{"compound": "low-cristobalite SiO2(101) (single-silanol coverage: 4.9 nm⁻²)", "system": "band of the N-N stretch of NH2 bonded to N and Ru (mixed with the wag of NH2 bonded to N and Ru; one mode per cell) at the reacting site after the step O-Ru(EtCp)* + N2H4 → O-Ru(NHNH2)* + EtCpH (earlier: Ru(EtCp)(dmpd) binds at O-H and loses dmpd as Hdmpd; dmpd = 2,4-dimethylpentadienyl), cell covering 1.6 square nanometres", "method": "rev-vdW-DF2", "remark": "the product may have lower forms", "mean bond distance of the stretching bonds [angstrom]": 1.433}